Formula  Symmetry  Case  Method  Remark  Result
SrZnPdF6  P312  -  r²SCAN  -  average Sr vibrational frequency ωav 136 1/cm; average Zn vibrational frequency ωav 188 1/cm; average Pd vibrational frequency ωav 162 1/cm; average F vibrational frequency ωav 264 1/cm
ZnIn₂S₄  R3m  -  r²SCAN+rVV10  without LO-TO splitting  highest-frequency Γ mode without LO–TO splitting 384 1/cm
Li₂O₂  P-6m2  p-type conduction  HSE06 + spin-orbit coupling  -  Seebeck coefficient (1e+18 cm⁻³ doping, 900 K) 830 uV/K; Seebeck coefficient (1e+19 cm⁻³ doping, 900 K) 632 uV/K; Seebeck coefficient (1e+20 cm⁻³ doping, 900 K) 434 uV/K; Seebeck coefficient (1e+21 cm⁻³ doping, 900 K) 243 uV/K
DyFeO3  Pnma  at 600 K  r²SCAN+U  -  cubic anharmonic force as a percentage of the harmonic force at classical thermal displacements 20; four-phonon percentage of the total scattering rate of heat-carrying phonons 15; percent of lattice heat conduction due to interband phonon tunneling 23